hexagonal Co3Ni (space group #187) (at 8 GPa) was studied in mBEEF, where its D(E) averaged from about 0.2 eV below to about 0.2 eV above E_F equals 0.724 states/eV per atom, its avg. Fermi velocity v_F equals 3.855 10⁵ m/s, its DOS spin polarization near E_F equals -65.12 % and its largest local magnetic moment (spin contribution) equals 1.788 μB.

orthorhombic NbMoB2 (space group #38) (on the lattice of CrMoB2) was studied in LDA, where its D(E) averaged from about 0.2 eV below to about 0.2 eV above E_F equals 0.339 states/eV per atom and its avg. Fermi velocity v_F equals 6.224 10⁵ m/s.

Within PBEsol, hexagonal Hf4C2AsSe (space group #187) (-0.75% biaxial strain in the (0001) plane) is found to have a D(E) averaged from about 0.2 eV below to about 0.2 eV above E_F of 0.298 states/eV per atom, an E_strained − E_unstrained of 1.738 meV atom⁻¹ and a ⟨σ_∥⟩ (tension positive) of -2.371 GPa.

Cu3Ni3Sn2 (space group Pm) (+1.2% biaxial strain in the (010) plane) was studied in r2SCAN, where its D(E) averaged from about 0.2 eV below to about 0.2 eV above E_F equals 0.477 states/eV per atom, its E_strained − E_unstrained equals 2.719 meV atom⁻¹ and its ⟨σ_∥⟩ (tension positive) equals 2.762 GPa.